Simulation summary

| formula | system | functional | remark | result |
|---|---|---|---|---|
| Cm InGa3N4(010) [wurtzite (11-20)] on Fddd Ag2SeO4(001) | - | r2SCAN+rVV10 with HSE06 band edges | - | valence offset (film less substrate) 0.56 eV; conduction offset (film less substrate) 0.71 eV |
| BeO (112̄0)/YPtSb (110) | - | r2SCAN+rVV10 with HSE06 band edges | - | valence offset (film less substrate) -5.22 eV; conduction offset (film less substrate) 3.73 eV |
| CaZnF₄ (101)/WS₂ (0001) | - | r2SCAN+rVV10 with HSE06 band edges | - | valence offset (film less substrate) -4.46 eV; conduction offset (film less substrate) 1.86 eV |
| Ni_Ti substitutional defect at the interface between TiSi(111) and Si(001) | 1.12·10¹⁴ at./cm² | DFT (r2SCAN) | another sort of site lies lower; an idealized interface; this method failed its lab check | energy relative to the main interface site (as an interstitial, in the interior of Si) 1.07 eV; energy relative to the main interface site (in place of Si, in the first atomic layer of Si) -0.74 eV; energy relative to the main interface site (in place of Ti, in the second atomic layer of TiSi) 0.00 eV; energy relative to the main interface site (in place of Ti, in the third atomic layer of TiSi) 0.19 eV; energy relative to the main interface site (in place of Ti, in the interior of TiSi) 0.97 eV |
| Pt3Sn(111) on NiGe(011) (MnP structure) | - | r2SCAN+rVV10 | - | spacing 1.90 Å |
| ZnSiAs₂ (110)/InGaP₂ (100) [zincblende (110)] | - | r2SCAN+rVV10 | not checked against measurements | valence offset (film less substrate) 0.23 eV; conduction offset (film less substrate) 0.17 eV |
| VIr₃ (111) deposited on Cu₃Sn (100) | - | r2SCAN+rVV10 | - | work of separation 4.03 J/m²; shortest distance across 2.65 Å; contact potential 0.64 eV |
| P21/m MoTe2(001) on P-3m1 TiS2(0001) | - | r2SCAN+rVV10 | - | shortest distance across 3.41 Å; interface dipole -1.14 eV |
| CdGeAs₂ (100)/MgGeAs₂ (100), fit 2 | - | hybrid DFT (HSE06) | not checked against measurements | valence offset (film less substrate) 0.38 eV; conduction offset (film less substrate) -0.69 eV |
| Al₂O₃ with a crystalline W₃AlC₄ overlayer, interfacial oxygen 2 nm⁻² | - | r2SCAN with HSE06 band edges | a learned potential made the glass; doubtful | hole barrier 3.653 eV |
| Pm-3m LaZn(100) on Pnma Cs2S(100) | - | r2SCAN+rVV10 | this method failed a lab check: work of separation | work of separation 0.57 J/m² |
| ZrTe₃ (001) deposited on ScAlO₃ (100) | - | r2SCAN+rVV10 | - | shortest distance across 2.98 Å; interface dipole -0.42 eV |